Calculated properties

OH-terminated α-cristobalite SiO2(101) with 4.9 single Si-OH groups per nm², band of the O-H stretch of weakly hydrogen-bonded OH bonded to Si (the lower in wavenumber of 2 such; one mode per cell) at the reacting site before the step O-SiMe3* + MoO2Cl2 → O-MoO2Cl* + SiMe3Cl (earlier: SiMe3(NMe2) binds at O-H and loses NMe2 as HNMe2), supercell cross-section 1.6 nm² by r2SCAN+rVV10 (remark: not checked against measurements) -> infrared intensity (per cell, field normal to the surface) 15 km/mol